First-principles data

compound & system & method & remark & segregation energy from the same defect in bulk Al3Sc (negative if bound) [eV] \\
\hline
diffusion of the interstitial H along the coincidence interface of Al3Sc(111) with N-terminated wurtzite AlN(000-1) & domain-matched at 4:13 surface unit cells, 13.9° twist, AlN carrying strains of 3.2% and 3.2% & RPBE & the same calculation in r2SCAN missed its lab check; an idealized interface & -0.92 \\
diffusion of the pair of substitutional P and a vacancy on Al sites along the Σ3 (112)[1-10] symmetric tilt grain boundary in L12 Al3Sc & - & RPBE & not checked against measurements & -1.29 \\
diffusion of the interstitial N along the coincidence interface of Al3Sc(111) with N-terminated TiN(111) & domain-matched at 1:4 surface unit cells, 0° twist, TiN carrying strains of -3.4% and -3.4% & PBEsol & the same calculation in r2SCAN missed its lab check; an idealized interface & 0.03 \\
diffusion of the pair of substitutional Ru and a vacancy on Al sites along the coincidence interface of Al3Sc(111) with O-terminated α-quartz SiO2(0001) & domain-matched at 3:4 surface unit cells, 30° twist, SiO2 carrying strains of 1.7% and 1.7% & r²SCAN & this method missed its lab check; an idealized interface; a lower structure may exist & -2.37 \\